First-principles data

A 2D sheet of VS2 was studied in RPBE, where its valence band maximum below the vacuum level equals 5.87 eV.

Within GGA-PBEsol, a 2D sheet of GaS is found to have a valence band maximum below the vacuum level of 6.22 eV.

A sheet of Bi5SbTe9 was studied in LDA, where its valence band maximum below the vacuum level equals 5.46 eV.

A 2D sheet of ScTeCl (uniaxial Δa/a_0 = +1%, with a the shortest lattice vector) was studied in r2SCAN+rVV10, where its valence band maximum below the vacuum level equals 7.24 eV.

Within r²SCAN, a 2D sheet of P2O3 is found to have a valence band maximum below the vacuum level of 6.64 eV.

A sheet of CrCl3 (+3% biaxial strain in its plane) was studied in LDA, where its valence band maximum below the vacuum level equals 6.63 eV.

A 2D sheet of AgBiCl4 (same cell size and shape as NaBiCl4) was studied in HSEsol, where its valence band maximum below the vacuum level equals 7.30 eV.

A 2D sheet of Sc2Te3 (uniaxial Δa/a_0 = +2%, with a the shortest lattice vector) was studied in GGA-PBE, where its valence band maximum below the vacuum level equals 5.32 eV.

Within PBE0@PBE, a sheet of Bi3SbTe6 is found to have a valence band maximum below the vacuum level of 5.80 eV.

Within GGA-PBE, a sheet of SnSeS (remark: doubtful) is found to have a valence band maximum below the vacuum level of 6.40 eV.

Within PBE+D3(BJ), a 2D sheet of As2Te3 is found to have a valence band maximum below the vacuum level of 4.67 eV.

A 2D sheet of ordered Cd0.5Mg0.5Cl2 was studied in GGA-PBE, where its valence band maximum below the vacuum level equals 7.97 eV.